Calculated properties

formula, space group, system, method, remark, result, measured
CaCdPH, P6₃mc, +1% (0001) biaxial strain, TASK, -, harmonic mean of the directional hole effective masses 0.786 m_e, -
C16H4F6P2O2, P-1, -, rVV10, doubtful, harmonic mean of the directional hole effective masses 2.433 m_e, -
Rb₂Li₂HfTe₄, C2/m, -, DFT-PBEsol, doubtful, harmonic mean of the directional hole effective masses 0.304 m_e, -
C₄Cl₆Ge₂O₄Ru, P2₁/c, at 1 GPa, rVV10, doubtful, harmonic mean of the directional hole effective masses 3.710 m_e, -
MnCd7SeTe7, Pmm2, -, DFT-r2SCAN, -, harmonic mean of the directional hole effective masses 0.215 m_e; highest spin moment of any atom 4.435 Bohr magnetons, -
TlIn₄I₅, R3̄m, -, WC, doubtful, harmonic mean of the directional hole effective masses 0.207 m_e, -
CsAuSe₂, P4/mbm, at 2 GPa, DFT-PBEsol, -, harmonic mean of the directional hole effective masses 0.816 m_e, -
C₇H₆P₂, P2₁, -, r2SCAN+D3(BJ), doubtful, harmonic mean of the directional hole effective masses 2.970 m_e, -
Na₅CuO₂Te, P4/mmm, -, DFT-r2SCAN, doubtful: the cell may not be fully relaxed, harmonic mean of the directional hole effective masses 1.238 m_e, -
carborundum (SiC), P3m1, +2% uniaxial deformation along [11̄00], DFT-PBEsol, -, harmonic mean of the directional hole effective masses 0.637 m_e; median ħω of optical transitions 7.090 eV; E_strain 5.854 meV atom⁻¹; axial stress under uniaxial loading (tensile positive) 9.083 GPa, "unstrained SiC (α, P63mc): hole mass = 1 m_e (weighted average)"
InSc₃N₄, Imm2, in the GaSc₃N₄ lattice, revTPSS, -, harmonic mean of the directional hole effective masses 0.485 m_e, -
AlNF, C2/m, in the InNF lattice, TASK, -, harmonic mean of the directional hole effective masses 0.605 m_e, -
elpasolite cesium sodium indium chloride, -, -, PBEsol+U+D3(BJ), doubtful, harmonic mean of the directional hole effective masses 1.460 m_e, -
MnAl₂GeO₆, R3, -, DFT-r2SCAN, doubtful, harmonic mean of the directional hole effective masses 4.200 m_e, -
RbZnInCl₆, P312, -, optPBE-vdW, -, harmonic mean of the directional hole effective masses 3.596 m_e; shear modulus (VRH average) 7.72 GPa; Hill-averaged Young's modulus 20.55 GPa; C11 42.87 GPa; C12 21.50 GPa, -
In₄Al₃P₄As₃, R3m, at 1 GPa, DFT-PBEsol, -, harmonic mean of the directional hole effective masses 0.221 m_e, -